At the r2SCAN+rVV10 level, clean p(2×2) Si(100) with tilted (buckled) surface dimers and adsorbed PCl3 (non-dissociative adsorption, θ = 0.85 nm⁻²) (remark: at best metastable, as a reacted form is lower in r2SCAN+rVV10) shows a closest bonding distance of adsorbate P to surface Si of 2.30 Å and a largest-magnitude change in P-Cl bond length on adsorption (signed) of -0.041 Å.